Ca6O5F(010) (space group C2/m) (10.1-Å-thick slab) was studied in GGA-PBEsol, where its work function equals 2.94 eV. Within r2SCAN-L, a sheet of IrNiSe4 (space group C2/m) (3 layers) is found to have a work function of 5.38 eV. A nanosheet of TaSn2TiS8 was studied in rev-vdW-DF2, where its work function equals 5.94 eV. Within DFT-LDA, the (100) surface of D022 TaNi3 (space group I4/mmm) (3.6 Å film) is found to have a work function of 4.89 eV. Within vdW-DF-cx, ZnCo2Si(110) (space group Fm-3m) (5.9-Å-thick slab) is found to have a work function of 4.80 eV. Within HISS, the (010) surface of GeSi3C3Sn (space group Amm2) (17.2 Å film) is found to have a work function of 5.11 eV. MnHf3N(110) (space group Cmcm) (12.4-Å-thick slab) was studied in HISS (remark: doubtful: this k-mesh is coarse for a metal), where its work function equals 3.26 eV. CuRh8(110) (space group I4/mmm) (11.3-Å-thick slab) was studied in HSE, where its work function equals 5.08 eV. The (010) surface of Ag2Se (space group Pnma) (7.2 Å film) was studied in PBEsol+D3(BJ), where its work function equals 4.84 eV. A slab model of the (001) surface of RuLa5Te4 (approximately 10 Å thick, indexed in the unit cell of the ordered structure) was studied in HSE, where its work function equals 3.32 eV. Within BEEF-vdW, the (010) surface of Sr2PtZn (space group P21/m) (6.6 Å film) is found to have a work function of 2.99 eV. AlNiTh(10-10) (space group P-62m) (18.0-Å-thick slab) was studied in GGA-PBEsol, where its work function equals 3.05 eV. Within r²SCAN, the (100) surface of Sc2RuZn4 (space group P4/nmm) (13.4 Å film) is found to have a work function of 4.08 eV. Within BLYP, Ir4Mn(001) (space group I4/m) (7.6-Å-thick slab) (remark: not the ground state) is found to have a work function of 4.59 eV. Within GGA-PBEsol, Mo2TiHfN4(010) (space group C2/m) (4.3-Å-thick slab) is found to have a work function of 3.47 eV. Within HSE, the (10-10) surface of CaHgSn (space group P63mc) (12.5 Å film) (remark: doubtful) is found to have a work function of 4.10 eV.